We ran harmonic transition-state theory on RPBE//rev-vdW-DF2 on the CH3C(CH2)C(CH2)CH2* ⟶ CH2C(CH2)C(CH2)CH2* + H* dissociation on the mixed Ru/Si-terminated (110) facet of RuSi (CsCl type) and found that its base-10 logarithm of the forward reaction rate constant in s⁻¹ at 200 °C is 4.6, its base-10 logarithm of the forward reaction rate constant in s⁻¹ at 300 °C is 6.0, its base-10 logarithm of the forward reaction rate constant in s⁻¹ at 400 °C is 7.1 and its log₁₀(k_−1/s⁻¹), reverse step, per site with θ = 1 for each reacting adsorbate, T = 300 °C is 9.7.

We ran rev-vdW-DF2//r2SCAN+rVV10 on B2H6 adsorbed on OH-terminated amorphous Al2O3 (7.2 OH nm⁻²) (coverage 0.90 per nm², reacted: 1 of its B on 1 O, rearranged, and in the adsorbate 1 B-H bond opened) (remark: not checked against measurements; one small patch, and a learned potential made the glass; the surface is metastable, as it has a lower form; other products may be lower) and found that its reactive adsorption energy from the gas (negative if exothermic) is -0.90 eV.

We ran r2SCAN + T-matrix and Boltzmann transport on iron replacing carbon in zinc-blende SiC (+2 charge state with 2 unpaired spins, iron displaced to an interstitial-like position next to its vacated site, excluding scattering by free carriers) (remark: this method missed its lab check on dopants that give free carriers; the defect's scattering is probably a little low; leaves out scattering by the defect's spin or reorientation; may not be converged in the phonon mesh) and found that its defect density threshold for 10% suppression of κph at T = 300 K is 2.1e+18 cm⁻³ and its defect density threshold for 50% suppression of κph at T = 300 K is 4.4e+19 cm⁻³.

When a free-standing HfO2 slab (parent phase: polar orthorhombic Pca21, orientation: (011), cation layers: 8) (c is the polar axis, 3 O exchanged for 2 N, 1× per 37 Å² on each surface) is calculated with r2SCAN on r2SCAN+rVV10 geometries (remark: not checked against measurements), the bulk energy difference ΔE, parent phase minus monoclinic (P21/c) phase is 61.7 meV per cation and the electron potential energy in vacuum outside the positive polar surface minus that outside the negative one is -1.17 eV.